First-principles data

DFT-r2SCAN predicts that the (11-20) facet of ordered In<sub>0.5</sub>Ga<sub>0.5</sub>O (space group #166) (film thickness 9.0 Å) has a mean nearest-neighbour (NN) spacing of 2.004 Å, a slab thickness between the outermost nuclei of 7.635 Å and a minimum nearest-neighbour distance of 1.842 Å.

DFT-r2SCAN predicts that the (100) facet of In1 Se4 Y5 (space group #87) (film thickness 9.2 Å) has a mean nearest-neighbour (NN) spacing of 2.809 Å, a slab thickness between the outermost nuclei of 8.471 Å and a minimum nearest-neighbour distance of 2.727 Å.

DFT-r2SCAN gives the (010) facet of In2 O8 Sn1 Te1 (space group #65) (film thickness 10.5 Å) a mean nearest-neighbour (NN) spacing of 1.980 Å, a slab thickness between the outermost nuclei of 9.558 Å and a minimum nearest-neighbour distance of 1.899 Å.

DFT-r2SCAN gives the (100) facet of Ir1 Nb2 Si2 (space group #127) (film thickness 9.2 Å) a mean nearest-neighbour (NN) spacing of 2.488 Å, a slab thickness between the outermost nuclei of 8.148 Å and a minimum nearest-neighbour distance of 2.332 Å.